CsBaCO$_3$F (P-6m2) | vdW-DF2 | Hill-averaged shear modulus G$_H$ 16.26 GPa | VRH Young's modulus 42.80 GPa | second-order elastic constant C$_{11}$ 67.07 GPa | second-order elastic constant C$_{12}$ 31.97 GPa | second-order elastic constant C$_{13}$ 19.54 GPa
Fe$_4$As$_3$PTe$_4$ (P1) | MACE-MPA-0 (machine-learned potential) | Hill-averaged shear modulus G$_H$ 73.47 GPa | VRH Young's modulus 163.4 GPa | highest Gamma-point phonon wavenumber of the calculated cell 311.7 cm^-1 | ΔE$_{mix}$ vs. P21/c FePTe and P21/c FeAsTe 3.859 meV/atom | ν$_H$ 0.112 | longitudinal wave speed c$_L$ in a polycrystal 4.637 km s⁻¹
Pt5Al3 (Cmmm) | PET-OMAD-S (machine-learned potential) | Hill-averaged shear modulus G$_H$ 74.96 GPa | VRH Young's modulus 200.9 GPa | ν$_H$ 0.340 | longitudinal wave speed c$_L$ in a polycrystal 4.503 km s⁻¹ | polycrystalline shear wave velocity 2.217 km s⁻¹ | Debye temperature derived from elastic moduli 304.8 K
Ta2GeSi3 (P4/nmm) | PET-OMAD-S (machine-learned potential) | Hill-averaged shear modulus G$_H$ 105.0 GPa | VRH Young's modulus 260.8 GPa | second-order elastic constant C$_{11}$ 327.7 GPa | second-order elastic constant C$_{12}$ 49.40 GPa | second-order elastic constant C$_{13}$ 108.7 GPa | second-order elastic constant C$_{33}$ 331.2 GPa